Simulation summary

Formula	Case	Functional	Remark	Bond length O-Si [Å]	Bond length O-Si (to the adsorbate) [Å]
α-cristobalite SiO2(101) with 4.9 single silanols per nm²	surface O atom (bonded to Si, and to Si of the adsorbate; 0.3 Å below the adsorbate-free surface's top heavy atom) beside the adsorbed product of the step O-SiMe2Cl* + O3 → O-SiMeCl(OOOMe)* (earlier: SiMe2Cl2 binds at O-H and loses Cl as HCl), coverage 0.61 per nm²	r2SCAN+rVV10	the product may have lower forms	1.62	1.62